Calculated properties

compound, space group, case, functional, remark, result
HfZrO4, P21, "interstitial H, an ordered alloy", r2SCAN, this charge state isn't settled, "r_min(H–Zr), charge state q = -3 1.91 Å"
zircon (ZrSiO₄), -, hydrogen substituting for oxygen, HSE06, this charge state isn't settled, "r_min(H–Zr), charge state q = -2 1.87 Å; displacement of H from the lattice site in charge state -2 1.05 Å; r_min(H–Si), charge state q = -3 1.79 Å; displacement of H from the lattice site in charge state -3 1.07 Å"